DFT results

1. Mn2Co3Ge in #164: r2SCAN logarithmic volume derivative of the magnetic moment 0.31, B 208 GPa